Simulation summary

Task: estimate the a mean-field microkinetic model on rev-vdW-DF2 (worse than guessing on published processes) result for thermal atomic layer deposition of rhodium on Rh(111) from cyclopentadienylbis(ethylene)rhodium(I) with O$_{2}$ as the co-reactant (doses: 10 Pa for 2 s then 100 Pa for 10 s, with 5 s purges) (remark: this model missed its lab check; the model has no sink for the precursor's carbon, so any that stays limits growth; self-limited growth).
Answer: net Rh growth per cycle (200 °C) 2.4 atoms/nm², net Rh growth per cycle (300 °C) 2.9 atoms/nm² and net Rh growth per cycle (400 °C) 3.3 atoms/nm²